Mg$_{3}$PdNi$_{8}$ intermetallic [P-4m2] was studied in PBEsol, where its D$_{calc}$ equals 7.240 g/cm3, its mean nearest-neighbour (NN) spacing equals 2.481 Å, its lattice parameter a equals 4.718 Å, its lattice parameter c equals 6.686 Å and its mean first-shell distance ⟨R⟩ for the Ni site equals 2.489 Å. Within PBEsol, Mn2Fe3Co7 [Fmmm] (remark: doubtful) is found to have a D$_{calc}$ of 9.214 g/cm3, a mean nearest-neighbour (NN) spacing of 2.433 Å, a lattice parameter a of 4.911 Å, a unit-cell edge length b of 6.881 Å, a lattice parameter c of 14.72 Å and a mean distance between the cobalt site and the 12 closest atoms of 2.447 Å.